With r²SCAN, we obtain for HfNF [Pmmn] a net moment of 0.00 μB/atom.
With GGA-PBE, we obtain for NbRh2 [Pnma, No. 62] a density of 10.82 g/cm³, an energy above competing phases of 8 meV/atom, a cohesive energy of 6.64 eV/atom and a states at Fermi level of 0.75 per eV per atom.
Calculations on AcNiSi [P4/nmm, No. 129] with r2SCAN+rVV10 yield a density of 7.98 g/cm³, a cohesive energy of 5.14 eV/atom and a states at Fermi level of 0.59 per eV per atom.
Calculations on the Ba–O defect in a layer of Ga18In18N36 of thickness 10 nm with VASP (HSE06 on PBE+U geometries) yield a level above the valence edge of 0.6823 eV, a barrier to electron capture of 0.126 eV and a log10 of the internal quantum efficiency at 10 A/cm² of -2.29 %.